Calculated properties

Within r²SCAN+rVV10, an unsupported (101) nanosheet comprising 12 cationic layers of orthorhombic Pbcn-Hf0.5Zr0.5O2 (indexed on a 4.9 × 5.7 × 5.2 Å cell, Hf and Zr in alternate planes, bare) (remark: not checked against measurements; it may have no barrier to the lower form; only metastable) is found to have a surface energy per unit area (mean of both faces) of 1.79 J m-2, an E_rel (reference: bulk monoclinic P21/c) of 512.1 meV per cation, a relative energy (vs. this slab's lowest-energy structure found) of 27 meV per cation and a vacuum-level difference ΔE_vac between the two sides (absolute value) of 0.07 eV.